DFT results

* h-BN (P6₃/mmc), initial structure: P63/mmc: MACE-MPA-0 (machine-learned potential) (remark: doubtful: it includes the strain energy of another functional's geometry) energy relative to the Fmm2 structure 3.710 meV/atom